Simulation summary

Cu2AuIn (P4/mmm, no. 123) / DFT-PBEsol / near-Fermi-level density of states (DOS, window half-width ≈ 0.2 eV) 0.271 states/eV per atom / Fermi velocity averaged over the Fermi surface 11.34 10⁵ m/s / Voigt–Reuss–Hill shear modulus 35.78 GPa / Hill-averaged Young's modulus 98.82 GPa / elastic stiffness constant C11 190.1 GPa / elastic stiffness constant C12 98.20 GPa
KSrMg4 (F-43m) / r2SCAN+D3(BJ) (remark: doubtful) / near-Fermi-level density of states (DOS, window half-width ≈ 0.2 eV) 0.717 states/eV per atom
Ru / LDA+SOC / near-Fermi-level density of states (DOS, window half-width ≈ 0.2 eV) 0.788 states/eV per atom / Fermi velocity averaged over the Fermi surface 6.825 10⁵ m/s
MgSnTe2 (R-3m, no. 166), at 2 GPa / OFR2 / near-Fermi-level density of states (DOS, window half-width ≈ 0.2 eV) 0.024 states/eV per atom
W3N (P6322), on the lattice of Ti3N / BEEF-vdW / near-Fermi-level density of states (DOS, window half-width ≈ 0.2 eV) 0.544 states/eV per atom
Cu3In (Pm-3m, no. 221), constrained to the Cu3Al lattice / DFT-PBEsol / near-Fermi-level density of states (DOS, window half-width ≈ 0.2 eV) 0.260 states/eV per atom / Fermi velocity averaged over the Fermi surface 12.10 10⁵ m/s / direction-averaged Drude plasma frequency 9.343 eV / orientation-averaged ρλ product 7.002 10⁻¹⁶ Ω m²
TaV3CN3 (P4mm) / DFT-PBEsol / near-Fermi-level density of states (DOS, window half-width ≈ 0.2 eV) 0.726 states/eV per atom / Voigt–Reuss–Hill shear modulus 166.1 GPa / Hill-averaged Young's modulus 426.4 GPa / elastic stiffness constant C11 563.6 GPa / elastic stiffness constant C12 272.9 GPa / elastic stiffness constant C13 187.5 GPa
ZrHfNbN3 (P3m1) / DFT (LDA) / near-Fermi-level density of states (DOS, window half-width ≈ 0.2 eV) 0.336 states/eV per atom
TiIr5P (P4/mmm) / LDA (VWN) / near-Fermi-level density of states (DOS, window half-width ≈ 0.2 eV) 0.521 states/eV per atom
In5N4Sb (R3m, no. 160) / hybrid DFT (HSE06) / near-Fermi-level density of states (DOS, window half-width ≈ 0.2 eV) 0.102 states/eV per atom
Hg2Cu3S3Te2 (R3m, no. 160) / DFT (r2SCAN) / near-Fermi-level density of states (DOS, window half-width ≈ 0.2 eV) 0.610 states/eV per atom
YGe3 (Cmcm, no. 63), ε_[010] = +2%, uniaxial / r2SCAN+D3(BJ)-ATM / near-Fermi-level density of states (DOS, window half-width ≈ 0.2 eV) 0.277 states/eV per atom / total energy per atom referenced to zero strain 3.311 meV/atom / tension-positive uniaxial stress 2.563 GPa
VTa3CN3 (P3m1, no. 156), constrained to the VW3CN3 lattice / DFT-PBEsol / near-Fermi-level density of states (DOS, window half-width ≈ 0.2 eV) 0.388 states/eV per atom
Cu, ε_[110] = +1%, uniaxial / WC / near-Fermi-level density of states (DOS, window half-width ≈ 0.2 eV) 0.301 states/eV per atom / Fermi velocity averaged over the Fermi surface 10.84 10⁵ m/s / direction-averaged Drude plasma frequency 9.017 eV / orientation-averaged ρλ product 6.594 10⁻¹⁶ Ω m² [measured: unstrained Cu (Fm-3m): plasma energy 8.7 eV (Drude fit with constant interband permittivity)]
LaPtSn (P-6m2, no. 187), (11-20) in-plane biaxial strain of -1.2% / r2SCAN+rVV10 / near-Fermi-level density of states (DOS, window half-width ≈ 0.2 eV) 0.415 states/eV per atom / Fermi velocity averaged over the Fermi surface 4.989 10⁵ m/s / total energy per atom referenced to zero strain 2.028 meV/atom / average in-plane normal stress (+ tensile, − compressive) -1.080 GPa
HfRh2Pt (P4/mmm, no. 123), constrained to the HfRh2Ni lattice / PBEsol+SOC / near-Fermi-level density of states (DOS, window half-width ≈ 0.2 eV) 0.554 states/eV per atom
epsilon1-Cu3Ge / WC / near-Fermi-level density of states (DOS, window half-width ≈ 0.2 eV) 0.278 states/eV per atom
Cu3Si (P4/mmm, no. 123), constrained to the Ru3Si lattice / DFT (LDA) / near-Fermi-level density of states (DOS, window half-width ≈ 0.2 eV) 0.290 states/eV per atom / Fermi velocity averaged over the Fermi surface 8.378 10⁵ m/s
LaRu2Ga2 (I4/mmm, no. 139) / DFT (r2SCAN) / near-Fermi-level density of states (DOS, window half-width ≈ 0.2 eV) 0.692 states/eV per atom / direction-averaged Drude plasma frequency 3.652 eV / intraband plasma energy for polarisation parallel to the basal plane 3.320 eV / bare c-axis plasma frequency ωp,c 4.240 eV / orientation-averaged ρλ product 14.54 10⁻¹⁶ Ω m² / resistivity–mean free path product in the basal plane 16.58 10⁻¹⁶ Ω m²
In2SnGeSe4 (P2/m, no. 10) / DFT (r2SCAN) / near-Fermi-level density of states (DOS, window half-width ≈ 0.2 eV) 0.406 states/eV per atom / Voigt–Reuss–Hill shear modulus 22.39 GPa / Hill-averaged Young's modulus 59.40 GPa / νH 0.327 / longitudinal wave velocity of the polycrystalline aggregate 3.768 km s⁻¹ / isotropic aggregate VS 1.911 km s⁻¹
TiPdCuGa (F-43m, no. 216) / hybrid DFT (HSE06) / near-Fermi-level density of states (DOS, window half-width ≈ 0.2 eV) 0.298 states/eV per atom / Fermi velocity averaged over the Fermi surface 4.347 10⁵ m/s / Voigt–Reuss–Hill shear modulus 38.24 GPa / Hill-averaged Young's modulus 106.2 GPa / elastic stiffness constant C11 168.4 GPa / elastic stiffness constant C12 152.5 GPa
TiPtAg (I4mm, no. 107), constrained to the TiNiAg lattice / r2SCAN+SOC / near-Fermi-level density of states (DOS, window half-width ≈ 0.2 eV) 0.430 states/eV per atom
WRh4 (I4/m, no. 87) / rMS-RPBEl / near-Fermi-level density of states (DOS, window half-width ≈ 0.2 eV) 1.113 states/eV per atom
Nb4Ru (I4/m) / hybrid DFT (HSE06) / near-Fermi-level density of states (DOS, window half-width ≈ 0.2 eV) 0.504 states/eV per atom